Task: estimate the rev-vdW-DF2//r2SCAN+rVV10 result for the etch step (*O)SiF3 + HF(g) + HF(g) → *OH + HF(g) + SiF4(g) (HF breaking the last Si-O back bond, with a second HF as the proton's relay; once the site has reacted with 2 HF) on amorphous SiO2 with 4.1 OH per nm² (at a site where one Si atom starts bonded to F at 1.56, F at 1.57, F at 1.57, O at 1.60 Å, 1.45 nm² cell) (remark: not checked against measurements; one patch of a glass that a learned potential made; one site of one small amorphous model; the surface is metastable, as it has a lower form).
Answer: joint adsorption energy of both molecules prior to reaction, with negative values for bound states -0.91 eV, ΔE_r from isolated reactants to desorbed products -0.07 eV, ΔE (separated reactants → separated products, best site) -0.26 eV and energy of the adsorbed products relative to the separated reactants, before desorption -0.79 eV

Q: What does PBE0-D3(BJ) give for gaseous Pd(MeCp)2 (remark: a ground state's spin is unsure)?
A: The spin-state energy difference E_singlet − E_triplet is -0.6 kJ mol⁻¹.

Q: What does LAK on r2SCAN geometries give for an O atom (bonded to 2 In and 2 Zn at 2.05 to 2.23 Å) in low-density amorphous InGaZnO4 (5.24 g/cm³) (non-defective cell, melt-quench realization 7) (remark: such values missed their lab check; a learned potential made the glass)?
A: The ¹⁷O C_Q is 5.45 MHz.

Q: What does DFT-HSE06 give for a C–F defect pair (C_i–F_i) in 4H-carborundum (4H polytype, charge -2, spin 1/2, about Cs symmetry, nucleus: Si with 4 C at 1.84 to 1.89 Å, 4.39 Å from the atom with the most spin, mean of 2 alike) (remark: the isotropic part lacks core polarization)?
A: The smallest-magnitude principal value of the ²⁹Si hyperfine tensor is -21.4 MHz, the middle principal silicon-29 HFC value by magnitude is -21.6 MHz and the largest-magnitude principal component of A(²⁹Si) is -27.7 MHz.

Task: estimate the DFT-PBEsol result for the band of the Si-N stretch of NH2 bonded to Si (mixed with the motion of the slab's own bonds; one mode per cell) at the reacting site after the step N-H* + Hf(NEtMe)4 → N-Hf(NEtMe)3* + HNEtMe on β-phase Si3N4 (0001) surface with areal densities of 6.0 NH2/nm² and 6.0 NH/nm² (supercell cross-section 1.5 nm²) (remark: the product may have lower forms).
Answer: average length of the stretching bonds 1.716 angstrom

Task: estimate the DFT-r2SCAN result for the Σ55 (756)[11-2] symmetric tilt grain boundary in bcc Nb (remark: this method missed its lab check).
Answer: grain-boundary energy γ_GB 1.237 J/m^2 and ΔV/A 0.11 angstrom

Task: estimate the DFT-r2SCAN result for a Ga atom (with a share of the trapped electrons; neighbours O at 1.86, 1.90 and 1.91 Å; nearest metal In at 2.60 Å; 3.02 Å from the defect) at an O vacancy holding one H (charge -1; as H on metal; the missing O was bonded to 1 In, 1 Ga and 1 Zn; nearest metals Ga at 1.7 Å, In at 2.1 Å, Zn at 2.5 Å, Ga at 2.9 Å and Ga at 3.1 Å) in amorphous mixed oxide of indium, gallium and zinc in the atomic proportions 1:2:1 (remark: such values missed their lab check; a learned potential made the glass; it may ionize in a larger cell; metals trap two of the electrons, and in HSE06 such forms are almost never as stable as charge +1; the sign means little, as η is near 1).
Answer: ⁷¹Ga quadrupolar coupling constant C_Q -14.5 MHz and asymmetry parameter η of the electric field gradient tensor 0.98

Q: What does PBEsol on r2SCAN geometries give for an O vacancy (1.2 Å outside the electrode's outer plane; nearest its centre are Al at 1.6 Å, Mo at 1.9 Å and Mo at 2.0 Å) in a stack of amorphous Al2O3 between Mo(110) electrodes with 6.2 more O per nm² (remark: atoms' shifts narrowly missed their lab check; one small model of the interface; the stack has a lower, rebuilt form)?
A: The initial-state Al 2p binding energy shift due to the defect, for a single atom 3.4 Å from the defect centre is 0.04 eV, the initial-state Mo 3d binding energy shift due to the defect, for a single atom 3.5 Å from the defect centre is -0.04 eV, the initial-state O 1s binding energy shift due to the defect, for a single atom 3.6 Å from the defect centre is 0.05 eV and the initial-state Al 2p binding energy shift due to the defect, for a single atom 3.6 Å from the defect centre is 0.10 eV.

Q: What does rev-vdW-DF2 give for MoCp(CO)2 adsorbed on Mo(321)?
A: The q_ads (Bader) is -2.29 e, the ΔWF on adsorption, 1.67 nm² per adsorbate is -0.35 eV and the harmonic ν_max of the adsorbate is 3156 cm-1.

Q: What does r2SCAN+rVV10 give for a freestanding (100)-oriented antipolar Pbca ZrO2 thin film with a thickness of 6 cation layers (reference cell for hkl: 10.1 × 5.3 × 5.1 Å, O → NH substitutions per face: 2 per 27 Å²) (remark: not checked against measurements)?
A: The mean bond length of N bound to 4 cations (inside the film) is 2.11 Å and the mean Bader charge of N bound to 4 cations (inside the film) is -1.64 e.

Task: estimate the PBE0-D3(BJ)//ωB97X-D3(BJ) result for the gas-phase ion-pair formation e⁻ + InCl(OH)2 → InCl(OH)⁺ + OH⁻ + e⁻ (remark: not checked against measurements).
Answer: thermodynamic threshold energy at 0 K 9.70 eV

Q: What does DFT-PBEsol give for a (110) superlattice of rutile TiO2 and ZrO2 (1 and 3 cation planes in turn, stress-free, space group Pm, the ideal rutile cell's axes a ≤ b) (remark: not checked against measurements; the cell is polar, so this may be a frozen ferroelectric's response; undoped rutile TiO2 comes out much too soft)?
A: The point-charge polarization with formal ionic charges is 8.9 μC/cm2.